Computed values

- Sn2GeSi9 (P3m1), neutral Sn vacancy (next to 3 Ge and 1 Si), 48-atom cell: r2SCAN meta-GGA average outward displacement of the defect's nearest neighbors -0.466 Å, maximum displacement of a host atom from its unrelaxed position 0.567 Å
- Au3La2Zn6 (P31m), neutral V_Zn (8-fold site), 33-atom cell: r2SCAN meta-GGA average outward displacement of the defect's nearest neighbors -0.002 Å, maximum displacement of a host atom from its unrelaxed position 0.188 Å
- Pd2V3 (I4/mmm), neutral Vac_V (8-fold site), 25-atom cell: r2SCAN meta-GGA average outward displacement of the defect's nearest neighbors -0.060 Å, maximum displacement of a host atom from its unrelaxed position 0.068 Å
- ordered Ga0.4Al0.6N (R3m), neutral V_N (site 1 of 5), 40-atom cell: r2SCAN meta-GGA average outward displacement of the defect's nearest neighbors -0.064 Å, maximum displacement of a host atom from its unrelaxed position 0.075 Å
- RhPt3Pd3 (R-3), neutral Pd vacancy, 28-atom cell: r2SCAN meta-GGA average outward displacement of the defect's nearest neighbors -0.053 Å, maximum displacement of a host atom from its unrelaxed position 0.114 Å
- PtS3SeZr (P3m1), neutral V_Pt, 24-atom cell: HSE06+D3 average outward displacement of the defect's nearest neighbors -0.134 Å, maximum displacement of a host atom from its unrelaxed position 0.875 Å
- Ag7Al (Fm-3m), neutral V_Al, 32-atom cell: r2SCAN meta-GGA average outward displacement of the defect's nearest neighbors -0.012 Å, maximum displacement of a host atom from its unrelaxed position 0.012 Å
- CaCd2Cs2Te4 (C2/m), neutral V_Te (3-fold site), 36-atom cell: HSE06 hybrid DFT average outward displacement of the defect's nearest neighbors -0.393 Å, maximum displacement of a host atom from its unrelaxed position 0.567 Å
- GeMgYb (Pnma), neutral V_Yb, 24-atom cell: r2SCAN meta-GGA average outward displacement of the defect's nearest neighbors -0.030 Å, maximum displacement of a host atom from its unrelaxed position 0.182 Å
- Sr2Ir3AgSn4 (P-4m2), neutral Sn vacancy (site 2 of 3), 30-atom cell: r2SCAN meta-GGA average outward displacement of the defect's nearest neighbors 0.077 Å, maximum displacement of a host atom from its unrelaxed position 0.126 Å
- AlAsGa6Sb6 (R3m), neutral Al_Sb (site 5 of 6), 42-atom cell: DFT (PBEsol) average outward displacement of the defect's nearest neighbors -0.129 Å, maximum displacement of a host atom from its unrelaxed position 0.136 Å
- Ag4Ba2GeSn3 (P-4m2), neutral Ag_Sn (4-fold site), 30-atom cell: DFT (PBEsol) average outward displacement of the defect's nearest neighbors -0.009 Å, maximum displacement of a host atom from its unrelaxed position 0.113 Å
- tungsten diboride (R-3m), neutral V_B, 36-atom cell: r2SCAN meta-GGA average outward displacement of the defect's nearest neighbors 0.128 Å, maximum displacement of a host atom from its unrelaxed position 0.131 Å
- As3La8PtTe4 (R-3m), neutral V_Te (site 2 of 2), 32-atom cell: r2SCAN meta-GGA average outward displacement of the defect's nearest neighbors -0.019 Å, maximum displacement of a host atom from its unrelaxed position 0.067 Å
- LiSb3O8 (P21/c), neutral Li vacancy, 48-atom cell: r2SCAN meta-GGA average outward displacement of the defect's nearest neighbors 0.035 Å, maximum displacement of a host atom from its unrelaxed position 0.045 Å
- CsHSe (R3m), neutral V_Se, 36-atom cell: HSE06 hybrid DFT average outward displacement of the defect's nearest neighbors -1.326 Å, maximum displacement of a host atom from its unrelaxed position 1.326 Å